Task: estimate the GGA-PBE result for fcc In.
Answer: density 6.921 g/cm³, mean distance to the nearest neighbour 3.390 Å, lattice constant a 4.794 Å and mean distance from the In site to its 12 nearest neighbours 3.390 Å
In the lab, In (face-centred tetragonal, I4/mmm) shows a density of 7.3 g/cm³ (293 K).

Q: What does r²SCAN give for BaPb2Ti3O9 (Cmmm)?
A: The density is 7.487 g/cm³, the mean distance to the nearest neighbour is 2.137 Å, the lattice constant a is 5.600 Å, the lattice constant b is 16.79 Å, the lattice constant c is 3.960 Å and the mean distance from the Pb site to its 12 nearest neighbours is 2.794 Å.

Q: What does GGA-PBEsol give for NiSe (Fm-3m) (+0.5% biaxial strain in the (001) plane)?
A: The density is 7.705 g/cm³, the mean distance to the nearest neighbour is 2.445 Å, the shortest distance from Se to its first shell of neighbours is 2.445 Å, the longest distance from Se to its first shell of neighbours is 2.463 Å and the strain normal to the (001) plane is -0.248 %.
Experiment gives unstrained NiSe (phase not stated) a density of 7.2 g/cm³ (300 K).

Q: What does GGA-PBE give for TiGe3 (Pm-3n)?
A: The density is 6.357 g/cm³, the mean distance to the nearest neighbour is 2.665 Å, the lattice constant a is 5.178 Å and the mean distance from the Ti site to its 12 nearest neighbours is 2.895 Å.

Q: What does GGA-PBE give for NaScSn2O6 (C2/m)?
A: The density is 4.493 g/cm³, the mean distance to the nearest neighbour is 2.042 Å, the lattice constant a is 10.82 Å, the lattice constant b is 5.620 Å, the lattice constant c is 5.416 Å and the β of the conventional cell is 115.8 °.

Task: estimate the r²SCAN result for Zr3SiO8 (Amm2).
Answer: density 5.465 g/cm³, mean distance to the nearest neighbour 1.912 Å, lattice constant a 3.641 Å, lattice constant b 6.644 Å, lattice constant c 10.80 Å and mean distance from the Si site to its 4 nearest neighbours 1.820 Å

Task: estimate the PBE+D3(BJ) result for NbFeS4 (P-6m2, hexagonal).
Answer: density 4.482 g/cm³, mean distance to the nearest neighbour 2.365 Å, lattice constant a 3.229 Å, lattice constant c 11.36 Å and mean distance from the Nb site to its 6 nearest neighbours 2.451 Å

Q: What does GGA-PBEsol give for Fe2RbO6 (Fd-3m, cubic)?
A: The density is 4.395 g/cm³, the mean distance to the nearest neighbour is 1.945 Å, the lattice constant a is 9.605 Å and the mean distance from the Fe site to its 6 nearest neighbours is 1.820 Å.

Q: What does GGA-PBE give for ZrV2N3 (I4/mmm)?
A: The density is 6.425 g/cm³, the mean distance to the nearest neighbour is 2.025 Å, the lattice constant a is 3.057 Å, the lattice constant c is 13.00 Å and the mean distance from the V site to its 6 nearest neighbours is 2.160 Å.

Task: estimate the PBE+D3(BJ) result for ZnGeN2 (P-6m2, hexagonal).
Answer: density 5.331 g/cm³, mean distance to the nearest neighbour 1.882 Å, lattice constant a 3.259 Å, lattice constant c 5.622 Å and mean distance from the Ge site to its 3 nearest neighbours 1.882 Å

Task: estimate the GGA-PBE result for NbTi2Ge6 (C222, orthorhombic).
Answer: density 7.109 g/cm³, mean distance to the nearest neighbour 2.679 Å, lattice constant a 4.973 Å, lattice constant b 8.602 Å, lattice constant c 6.819 Å and mean distance from the Ti site to its 10 nearest neighbours 2.794 Å

Q: What does GGA-PBE give for AuYS3 (C2/c, monoclinic)?
A: The density is 5.366 g/cm³, the mean distance to the nearest neighbour is 2.461 Å, the lattice constant a is 5.313 Å, the lattice constant b is 12.11 Å, the lattice constant c is 7.646 Å and the β of the conventional cell is 105.9 °.

Q: What does GGA-PBE give for MgSiN2 (P3m1, trigonal)?
A: The density is 3.011 g/cm³, the mean distance to the nearest neighbour is 1.793 Å, the lattice constant a is 3.108 Å, the lattice constant c is 5.299 Å and the mean distance from the Si site to its first shell of neighbours is 1.646 Å.
Experimentally, MgSiN2 (Pna21) has a density of 3140 kg/m³ (ceramic, 300 K).

Task: estimate the GGA-PBE result for Sc6InSnC2 (Fm-3m) (+1% uniaxial strain along [110]).
Answer: density 4.661 g/cm³, mean distance to the nearest neighbour 2.457 Å, shortest distance from Sc to its first shell of neighbours 2.265 Å, longest distance from Sc to its first shell of neighbours 2.277 Å and mean transverse strain -0.178 %

Task: estimate the GGA-PBEsol result for ordered Si0.5Ge0.5 (R3m, rhombohedral).
Answer: density 3.941 g/cm³, mean distance to the nearest neighbour 2.395 Å, lattice constant a 3.910 Å, lattice constant c 48.08 Å and mean distance from the Ge site to its 4 nearest neighbours 2.398 Å

Task: estimate the GGA-PBEsol result for PbGe7 (P3m1, trigonal).
Answer: density 5.981 g/cm³, mean distance to the nearest neighbour 2.495 Å, lattice constant a 4.099 Å, lattice constant c 13.65 Å and mean distance from the Pb site to its 4 nearest neighbours 2.660 Å

Task: estimate the GGA-PBEsol result for LiFePO4 (I-4) (spins alternating (101) planes).
Answer: density 3.139 g/cm³ and mean distance to the nearest neighbour 1.675 Å
Experiment gives LiFePO4 (olivine, Pnma) a density of 3.6 g/cm³ (theoretical (X-ray) density).

Task: estimate the GGA-PBE result for WNb (R-3m, rhombohedral) (pressurized to 12 GPa).
Answer: density 13.80 g/cm³, mean distance to the nearest neighbour 2.774 Å and shortest distance from W to another atom 2.774 Å

Q: What does rev-vdW-DF2 give for PdCl2 (C2/m)?
A: The density is 4.234 g/cm³, the mean distance to the nearest neighbour is 2.322 Å, the lattice constant a is 6.867 Å, the lattice constant b is 3.386 Å, the lattice constant c is 6.424 Å and the β of the conventional cell is 111.4 °.
In the lab, PdCl2 (phase not stated) shows a density of 4.08 g/cm³ (291 K).

Task: estimate the rev-vdW-DF2 result for GeO (Pmn2_1, orthorhombic).
Answer: density 4.584 g/cm³, mean distance to the nearest neighbour 1.942 Å, lattice constant a 3.018 Å, lattice constant b 4.544 Å, lattice constant c 4.682 Å and mean distance from the Ge site to its 3 nearest neighbours 1.958 Å

Q: What does GGA-PBEsol give for Si2GeSb4 (P2_1/m, monoclinic)?
A: The density is 4.646 g/cm³, the mean distance to the nearest neighbour is 2.640 Å, the lattice constant a is 10.86 Å, the lattice constant b is 4.033 Å, the lattice constant c is 10.89 Å and the β of the conventional cell is 112.6 °.

Task: estimate the r²SCAN result for Sc2MgN2F2 (F-43m, cubic).
Answer: density 3.260 g/cm³, mean distance to the nearest neighbour 2.051 Å, lattice constant a 9.023 Å and mean distance from the Sc site to its 3 nearest neighbours 2.057 Å

Q: What does GGA-PBEsol give for LiNbSe3 (C2/m)?
A: The density is 5.299 g/cm³, the mean distance to the nearest neighbour is 2.573 Å, the lattice constant a is 6.281 Å, the lattice constant b is 10.80 Å, the lattice constant c is 6.575 Å and the β of the conventional cell is 108.8 °.

Task: estimate the r²SCAN result for W2MoS9 (P-3m1).
Answer: density 4.107 g/cm³, mean distance to the nearest neighbour 2.323 Å, lattice constant a 6.593 Å, lattice constant c 8.078 Å and mean distance from the S site to its 2 nearest neighbours 2.331 Å